According to r2SCAN+rVV10, averaged at 300 K, Ag1 Ba1 P1 (space group P6₃/mmc) has an average hole effective mass of 0.22 m_0.
According to r2SCAN, averaged at 300 K, Cd1 P4 Sr2 Zn3 (space group Pm) has an average hole effective mass of 0.40 m_0.
According to r2SCAN+rVV10, averaged at 300 K, CuPt-type InGaP₂ has an average hole effective mass of 0.40 m_0.
According to r2SCAN, averaged at 300 K, thortveitite-type calcium pyroarsenate (space group C2/m) has an average hole effective mass of 3.35 m_0.
At the r2SCAN+rVV10, averaged at 300 K level, Cs1 Hg1 I6 Sc1 (space group F4̄3m) shows an average hole effective mass of 1.21 m_0.
At the r2SCAN+rVV10, averaged at 300 K level, Pt1 Se4 Ti1 Tl2 (space group I4/mcm) shows an average hole effective mass of 0.637 m_0.
According to a calculation of effective masses (r2SCAN on HSE06+D3's structure, without spin-orbit coupling), rocksalt cadmium sulfide (space group Fm3̄m) has an average hole effective mass of 0.49 m_0, a DOS effective mass of electrons m_de of 0.52 m_0, an electron effective mass in the lightest direction of 0.24 m_0, a heaviest principal electron mass of 0.24 m_0, an energy separation to the next conduction band at the CBM of 5.00 eV and a hole density-of-states effective mass of 9.14 m_0. As measured, CdS (P63mc) has an electron mass of 0.2 m_e (300 K). As measured, CdS (wurtzite, P63mc) has a hole mass of 0.8 m_e.
According to r2SCAN+rVV10, averaged at 300 K, H6 Mg1 Sr2 (space group P3̄m1) has an average hole effective mass of 0.73 m_0.